At the HSE06 level, tetragonal zirconium carbide (Zr4C5) (space group I4/m) (remark: without LO-TO splitting) shows an ω_max(Γ) of 572 cm-1. At the MACE-MPA-0 (machine-learned potential) level, rhombohedral TlAsS2 (space group R3m) (remark: without LO-TO splitting) shows an ω_max(Γ) of 254 cm-1.